Simulation summary

Compound	System	Functional	Formation energy [eV]
rutile TiO2	neutral missing Ti atom (V_Ti), titanium-rich environment	DFT-r2SCAN	13.83